Simulation summary

formula; symmetry; case; functional; remark; substitution energy [eV]
AgGaSeTe; I2_12_12_1; substitutional arsenic on the tellurium site, 1 in 8; r2SCAN+D3(BJ)-ATM; -; 1.1
iridium monoboride (IrB); P-6m2; substitutional chlorine on the boron site, 1 in 18; TM; doubtful: it includes the strain energy of another functional's geometry; 4.4
InGa5Al2N8; P-4m2; Si substituting for N (next to 1 Al and 3 Ga), 1 in 16; GGA-PBEsol; -; 5.3
B2 TiRu; Pm-3m; substitutional rhodium on the ruthenium site, 1 in 16; HSE; -; 0.2